{"compound": "SrPbTi2SnO8", "space_group": "Cm", "system": "in the unit cell of SrCaTi2SnO8", "method": "HSE06", "calculated energy gap [eV]": 3.24}
{"compound": "La3Y3In2GaGe3", "space_group": "C2", "method": "PBEsol", "longitudinal sound velocity vl (polycrystalline) [km/s]": 4.285, "transverse wave speed cT in a polycrystalline solid [km/s]": 2.441, "ΘD (elastic) [K]": 272.5}
{"compound": "Cs4ZnSb2", "space_group": "R-3m", "method": "PBEsol", "average volume per atom [Å3/atom]": 50.8}
{"compound": "Mg-Hf-Zn compound MgHf4Zn", "space_group": "P4/mmm", "method": "PET-OMat-S (machine-learned potential)", "maximum phonon frequency at Γ (simulation cell) [cm^-1]": 218.6}
{"compound": "GaAl2NP2", "space_group": "P3m1", "system": "+0.5% (0001) biaxial strain", "method": "PBEsol", "lowest ω_opt(Γ) (< 0 if imaginary) [cm^-1]": 80.45}
{"compound": "Ti-Rh-Ni compound Ti6RhNi", "space_group": "Pm-3", "method": "r2SCAN+rVV10", "average volume per atom [Å3/atom]": 15.1}
{"compound": "LaHBrI", "space_group": "R3m", "method": "r2SCAN+D3(BJ)", "lowest ω_opt(Γ) (< 0 if imaginary) [cm^-1]": 81.17}
{"compound": "B3N2P", "space_group": "Imm2", "system": "+3.6% (100) biaxial strain, out-of-plane dimension fixed", "method": "GFN1-xTB (tight binding)", "lowest ω_opt(Γ) (< 0 if imaginary) [cm^-1]": 348.3}
{"compound": "barium magnesium oxide (Ba3MgO)", "space_group": "Pm-3m", "method": "r2SCAN", "a-axis length [angstrom]": 5.594, "density ρ [g/cm^3]": 4.291, "mean nearest-neighbor separation [angstrom]": 3.029, "mean Ba–neighbor distance (2 nearest neighbors) [angstrom]": 2.797}
{"compound": "GaAl5N3P3", "space_group": "P3m1", "method": "rMGGAC", "remark": "doubtful: the gap is so narrow that the bands may be inverted", "electron band mass [m0]": 0.23}
{"compound": "sodium strontium antimonide (NaSrSb)", "space_group": "F-43m", "method": "LDA", "remark": "without LO-TO splitting", "highest Γ-point phonon frequency [cm^-1]": 147}
{"compound": "SiGe4C", "space_group": "P3m1", "system": "external pressure of 4.5 GPa", "method": "HSE06", "remark": "without LO-TO splitting", "highest Γ-point phonon frequency [cm^-1]": 683}
{"compound": "ilmenite-type MgTiO3", "system": "+3% (11-20) biaxial strain", "method": "HSE06", "calculated energy gap [eV]": 5.06, "measured": "unstrained MgTiO3 (geikielite, R-3): band gap 3.7 eV"}
{"compound": "manganese platinum nitride (Mn3PtN)", "space_group": "P-4m2", "method": "MS-B86bl", "heat of formation [eV atom⁻¹]": -0.52}
{"compound": "La-Zn-In compound LaZn4In", "space_group": "Cmmm", "system": "in the unit cell of LaCu4In", "method": "HSE06", "calculated energy gap [eV]": 0.00}
{"compound": "Sr2STe", "space_group": "P4/mmm", "system": "in the unit cell of Ba2STe", "method": "r2SCAN+rVV10", "calculated direct gap Eg,dir [eV]": 2.589}